Calculated properties

crystal  symmetry  system  functional  remark  result
ordered Hf₀.₂₅Zr₀.₅Ti₀.₂₅O₂  I4̄2m  +2% equibiaxial strain in (001)  SevenNet-l3i5 (machine-learned potential)  -  V/N 11.6 Å^3/atom
ReCrB₂  Amm2  -  PET-OMat-S (machine-learned potential)  without LO-TO splitting  highest-frequency Γ mode without LO–TO splitting 732 cm^-1
Ti₃CoIr₂Al₆  Cmmm  -  DFT (LDA)  -  DOS near EF (about ±0.4 eV) 0.677 states/eV per atom
BaCaAg2Sn2  C2  -  DFT-r2SCAN  -  V/N 27.6 Å^3/atom
ordered Hf₀.₂₅Zr₀.₅Ti₀.₂₅N  P6̄m2  -  DFT (LDA)  -  V/N 10.9 Å^3/atom
Na₆S₂Se  I4/mmm  -  DFT-r2SCAN  -  wavenumber of the lowest-lying optical phonon at the Brillouin zone centre (negative if imaginary) 83.61 cm^-1
ordered Hg₀.₅Zn₀.₅Se₀.₅Te₀.₅  P3m1  -  PET-OMat-S (machine-learned potential)  -  formation enthalpy -0.34 eV/atom
SrNa₂SiTe₄  I222  at the lattice parameters of SrAg₂SiTe₄  DFT-r2SCAN  -  mean distance to the closest neighbouring atom 2.713 Å; average of the 5 shortest interatomic distances from the Na site 3.121 Å